First-principles data

[r2SCAN+rVV10] TmOBr (space group No. 129), temperature: 300: lattice thermal conductivity along c at 300 K by the Boltzmann equation in r2SCAN = 0.86 W/(m K)
[anisotropic Eliashberg theory in r2SCAN] YRh₃H (space group No. 221): superconducting temperature by anisotropic Eliashberg theory in r2SCAN = 6.0 K
[r2SCAN+rVV10] K₄Te₃ (space group No. 166) (remark: without LO-TO splitting): highest zone-center phonon = 131 cm⁻¹
[r2SCAN] CaPd2H (space group Fd-3m): formation energy = -0.55 eV per atom
[G0W0 with spin-orbit coupling] plumbous oxide (PbO) (space group No. 129): calculated band gap = 2.30 eV; vs lab value: band gap 1.9 eV (tetragonal, indirect)
[PBE] La₂BC₂ (space group No. 139): lowest optical vibration at Γ = 96 cm⁻¹, highest vibration at Γ, without the longitudinal shift = 1269 cm⁻¹
[r2SCAN] TaMoSe₂S₂ (space group No. 187): volume = 21.0 Å³ per atom
[r2SCAN, for the best-conducting or the mean polarisation] Ta₂W₂Al₁₁ (space group No. 12), wavelength: 633, thickness: 10: energy of the lowest plasmon for the best-conducting or the mean polarisation = 18.59 eV
[HSE06] thallium tetrafluoroaluminate (TlAlF₄) (space group No. 63): magnetic moment = 0.00 μB per atom
[r2SCAN] VCoB₂ (space group No. 62): spin polarisation of the current, negative for the minority spin = 0.0 %, lowest plasma frequency of any direction = 1.77 eV, highest plasma frequency of any direction = 2.33 eV, resistivity times mean free path = 19.1 10⁻¹⁶ Ω m², resistivity times mean free path, along the best axis = 15.8 10⁻¹⁶ Ω m², resistivity times mean free path, along the worst axis = 27.0 10⁻¹⁶ Ω m²
[r2SCAN] ThMo2B6 (space group Immm): calculated band gap = 0.00 eV
[r2SCAN] TaMo₂S₆ (space group No. 8): volume = 19.2 Å³ per atom